Simulation summary

compound  case  theory  remark  quadrupole coupling constant e²qQ/h of ⁷⁵As [MHz]  asymmetry of the EFG tensor  spin-up minus spin-down electron count in the atom's Voronoi cell [electrons]  s-orbital spin population in the atom's PAW sphere [electrons]  p-orbital spin population in the atom's PAW sphere [electrons]  d contribution to the site's PAW-sphere spin magnetisation [electrons]
cubic AsGa  silicon on the arsenic site paired with antisite gallium on the arsenic sublattice, charge +1, spin 1, about Cs symmetry, nucleus: As with 4 Ga at 2.45 to 2.48 Å, 3.88 Å from the atom with the most spin, mean of 2 alike  hybrid DFT (HSE06)  the ground state is unsure  29.1  0.29  0.039  0.002  0.021  0.001